Calculated properties

We ran HSE06 on Mg at the Al position in AlN (most favourable atomic arrangement for each defect charge) (remark: not checked against measurements) and found that its ε(0/-1) − E_VBM at ΔV/V = -1.5% (hydrostatic) is 0.669 eV, its ε(0/-1) − E_VBM at ΔV/V = +1.5% (hydrostatic) is 0.684 eV, its Fermi level above EV at which the stable charge state changes between 0 and -1, with -2% biaxial strain in the (001) plane is 0.732 eV, its Fermi level above EV at which the stable charge state changes between 0 and -1, with +2% biaxial strain in the (001) plane is 0.600 eV, its Fermi level above EV at which the stable charge state changes between 0 and -1, at -1% strain under uniaxial stress along [100] is 0.692 eV and its Fermi level above EV at which the stable charge state changes between 0 and -1, at +1% strain under uniaxial stress along [100] is 0.662 eV.
We ran HSE06 on an O vacancy defect in MgO (most favourable atomic arrangement for each defect charge) (remark: the supercell may bias an open shell's anisotropy; not checked against measurements) and found that its ε(+1/0) − E_VBM at ΔV/V = -1.5% (hydrostatic) is 3.772 eV, its ε(+1/0) − E_VBM at ΔV/V = +1.5% (hydrostatic) is 3.782 eV, its Fermi level above EV at which the stable charge state changes between +1 and 0, with -2% biaxial strain in the (001) plane is 3.711 eV, its Fermi level above EV at which the stable charge state changes between +1 and 0, with +2% biaxial strain in the (001) plane is 3.752 eV, its Fermi level above EV at which the stable charge state changes between +1 and 0, at -1% strain under uniaxial stress along [110] is 3.743 eV and its Fermi level above EV at which the stable charge state changes between +1 and 0, at +1% strain under uniaxial stress along [110] is 3.735 eV.
We ran HSE06 on interstitial Ru in α-Al2O3 [R-3c] (in its lowest form at each charge) (remark: the supercell may bias an open shell's anisotropy; not checked against measurements) and found that its ε(+3/+2) − E_VBM at ΔV/V = -1.5% (hydrostatic) is 1.757 eV, its ε(+3/+2) − E_VBM at ΔV/V = +1.5% (hydrostatic) is 1.928 eV, its Fermi level above EV at which the stable charge state changes between +3 and +2, with -2% biaxial strain in the (001) plane is 1.861 eV, its Fermi level above EV at which the stable charge state changes between +3 and +2, with +2% biaxial strain in the (001) plane is 1.617 eV, its Fermi level above EV at which the stable charge state changes between +3 and +2, for the lowest-energy defect orientation at -1% strain under uniaxial stress along [100] is 1.852 eV and its Fermi level above EV at which the stable charge state changes between +3 and +2, for the lowest-energy defect orientation at +1% strain under uniaxial stress along [100] is 1.795 eV.
When F at the C position neighboring a C vacancy defect in 4H-SiC [P63mc] (most favourable atomic arrangement for each defect charge) is calculated with HSE06 (remark: a charge isn't stable at this strain; not checked against measurements), the ε(0/-1) − E_VBM at ΔV/V = -1.5% (hydrostatic) is 2.209 eV, the Fermi level above EV at which the stable charge state changes between 0 and -1, with -2% biaxial strain in the (001) plane is 2.200 eV and the Fermi level above EV at which the stable charge state changes between 0 and -1, for the lowest-energy defect orientation at -1% strain under uniaxial stress along [100] is 2.189 eV.